According to r²SCAN, Fe1 Hf1 In1 Ir1 (F-43m, No. 216) has an E_form of -0.41 eV atom⁻¹.